{"compound": "HfI₄ adsorbate on a bare m-HfO₂(1̄11) slab", "system": "undissociated, 0.76 molecules/nm²", "method": "r2SCAN+rVV10", "shortest bond from adsorbate I to surface Hf [Å]": 3.03, "shortest bond from adsorbate Hf to surface O [Å]": 1.98, "largest change in Hf-I bond length on adsorption [Å]": 0.351}
{"compound": "reaction MoO2(acac)2* → MoO(acac)2* + O* on Mo(110) precovered with 1.1 acac per nm²", "system": "1.75 nm² cell, acac: acetylacetonate", "method": "r2SCAN+rVV10//rev-vdW-DF2", "remark": "the same calculation in rev-vdW-DF2 missed its lab check on clean surfaces' barriers; the program warned about an electronic state; the saddle has no imaginary mode on a rigid slab; the search may have missed a lower arrangement of the layer", "activation barrier from the adsorbed reactant [eV]": 0.47}
{"compound": "hexagonal gallium(III) nitride", "system": "S_N-Mn_Ga pair, charge 0, spin 5/2, about Cs symmetry, nucleus: S with 3 Ga at 2.23 to 2.25 Å and 1 Mn at 2.33 Å, part of the defect, 2.33 Å from the atom with the most spin", "method": "r2SCAN on HSE06 geometries", "quadrupole coupling eQVzz/h of ³³S [MHz]": 7.31, "net spin on the atom (in its Voronoi cell) [electrons]": 0.086}
{"compound": "(101)-oriented alpha-cristobalite SiO₂ with a silanol number of 4.9 OH/nm2 (all single silanols)", "system": "reaction O-AlMe2* + MeNH2 → O-AlMe(NHMe)* + CH4 (co-reactant's ligand exchange; following O-H* + AlMe3 → O-AlMe2* + CH4; the grafted Al is bonded to one O and one OH of the surface), periodic cell with a 1.63 nm² cross section", "method": "HSE06-D3(BJ)//r2SCAN+rVV10 with a ωB97M-V cluster correction", "remark": "not checked against measurements; includes a rearrangement of the surface", "adsorption energy before reaction (negative if bound) [eV]": -1.14}
{"compound": "pristine Ru(0001)", "system": "band of the C-C stretch of CH3 bonded to C (mixed with the symmetric N-C stretch of CH bonded to two C and N; Ru-N stretch of N bonded to two C and Ru; the 4th highest in wavenumber of 4 such; one mode per cell) at the reacting site after the step SiH3(NiPr2) → SiH3* + NiPr2*, lateral cell size 1.0 nm²", "method": "DFT-PBEsol", "remark": "such values missed their lab check in r2SCAN+rVV10; the product may have lower forms", "harmonic wavenumber [cm-1]": 779}
{"compound": "yttrium diffusion in bulk face-centered cubic rhodium", "method": "RPBE", "remark": "the same calculation in r2SCAN missed its lab check", "energy of the substitutional Y above the most stable state of Y there [eV]": 0.00, "energy of the pair of substitutional Y and a vacancy on Rh sites above the most stable state of Y there [eV]": 1.24}
{"compound": "(0001) surface of β-Si₃N₄ covered with NH₂ (6.0 nm⁻²) and NH (6.0 nm⁻²)", "system": "reaction N-H* + Si(NCO)4 → N-Si(NCO)3* + HNCO (first ligand exchange), periodic cell with a 1.50 nm² cross section", "method": "r2SCAN+rVV10", "zero-point correction to the activation barrier (from the adsorbed state) [eV]": -0.03, "zero-point correction to the transition-state energy (relative to the separated reactants) [eV]": 0.03, "zero-point correction to the adsorption energy before reaction [eV]": 0.05, "zero-point correction to the reaction energy (from the separated reactants to the separated products) [eV]": -0.06}
{"compound": "wurtzite aluminum nitride", "system": "Ca_Al-Ca_Al pair, energetically preferred configuration in each charge state", "method": "DFT-r2SCAN", "remark": "the spin is unsure; not checked against measurements", "lowest principal value of the elastic dipole (positive if it expands the crystal) (charge +1, Fermi level at the valence band top) [eV]": 28.8, "middle principal value of the elastic dipole (positive if it expands the crystal) (charge +1, Fermi level at the valence band top) [eV]": 32.1, "highest principal value of the elastic dipole (positive if it expands the crystal) (charge +1, Fermi level at the valence band top) [eV]": 34.0}
{"compound": "amorphous SiOₓ with x = 1.5 (modelled as Si44O66)", "system": "reaction Si-Si + HCl → Si-Cl + H-Si of one molecule with one Si-Si bond, at one 2.33 Å bond picked as typical, with the attacked Si bonded to 3 O and 1 Si, and the leaving Si to 1 O and 3 Si at angles of 104°, 108° and 114° to the bond", "method": "r2SCAN on r2SCAN+rVV10 geometries", "remark": "barely checked against measurements; the glass is a bond-switching model; other bonds change too; probably about 0.2 eV too low, to judge by coupled cluster on molecules", "transition-state energy (relative to the free gas and the empty glass) [eV]": 1.82, "activation barrier (from the molecule's lowest state beside the bond) [eV]": 1.78}
{"compound": "Al1 C1 Ta2", "space_group": "P6₃/mmc", "system": "In_Ta center", "method": "RPBE on r2SCAN geometries", "remark": "not checked against measurements", "solution energy (against bulk In and bulk Ta) [eV]": 3.57}
{"compound": "Cl-terminated Si(100)-(2×1) (one Cl per dimer atom)", "system": "etch step (*Ge)(*Si)SiCl2 + Cl(g) → (*Ge)SiCl3 + *Si• (Cl• breaking the Si-Si back bond; once the site has reacted with 1 Cl2; Ge in place of one of the site's Si neighbours), periodic slab with a lateral area of 1.18 nm²", "method": "RPBE//r2SCAN+rVV10", "remark": "not checked against measurements; includes the strain of a crowded layer; other bonds change too; without the halogen atom's spin-orbit coupling", "reaction energy (from the separated reactants to the product) [eV]": -1.48}
{"compound": "α-aluminum oxide", "space_group": "R3̄c", "system": "Zn_Al center, M_tot = 2 μ_B at q = +1, M_tot = 1 μ_B at q = 0", "method": "DFT-r2SCAN", "remark": "the carrier changes its orbital on the way; a real capture probably passes through an excited state; such barriers missed their lab check, and real ones can be far lower", "classical capture barrier from the configuration-coordinate curves (hole capture at charge 0) [eV]": 0.05, "Marcus capture barrier (hole capture at charge 0) [eV]": 0.05}
{"compound": "cubic yttria", "space_group": "Ia3̄", "system": "Ni_Y center, at the Y site with 6 O neighbors (average distance 2.28 Å), spin moment 1 μB in the +2 charge state and 0 μB in the +1 charge state, with the +2 charge state in a metastable structure", "method": "HISS", "remark": "the same atoms are lower as another defect; the carrier changes its orbital on the way; the host also self-traps holes; such barriers missed their lab check, and real ones can be far lower", "Marcus capture barrier (hole capture at charge +1) [eV]": 0.04}
{"compound": "an O vacancy with added F near the interface of amorphous HfO2 on amorphous SiO2 (model 2)", "system": "1.0 Å into the amorphous HfO2 from interface 1", "method": "DFT-r2SCAN", "remark": "one site in one model; shallow levels aren't counted", "stable charge across the gap of amorphous HfO2 [e]": 1}
{"compound": "2-atom zinc cluster on an unsupported MoS₂ monolayer with one out of 16 upper-layer S atoms missing", "system": "minimum-energy configuration found, non-reacted with the surface", "method": "rev-vdW-DF2", "remark": "the same calculation in r2SCAN+rVV10 missed its lab check; a cluster changed between flat and heaped in this method; the flat form isn't level", "energy per atom relative to the bulk metal [eV]": 0.44, "binding energy per atom against free atoms (positive if bound) [eV]": 0.67}
{"compound": "cubic diamond (carbon)", "system": "Ca_C center, charge state +2, 2 unpaired electrons, free-carrier scattering neglected", "method": "HSE06 (partly with r2SCAN force constants) + T-matrix and Boltzmann transport", "remark": "the same calculation in r2SCAN missed its lab check on dopants that give free carriers; leaves out scattering by the defect's spin or reorientation; may not be converged in the phonon mesh; rough, as its spin state depends on the k-points", "lattice thermal conductivity at 300 K (1e17 defects/cm³) [W/(m K)]": 2590, "lattice thermal conductivity at 300 K (1e18 defects/cm³) [W/(m K)]": 2390, "lattice thermal conductivity at 300 K (1e19 defects/cm³) [W/(m K)]": 1580, "lattice thermal conductivity at 300 K (1e20 defects/cm³) [W/(m K)]": 504}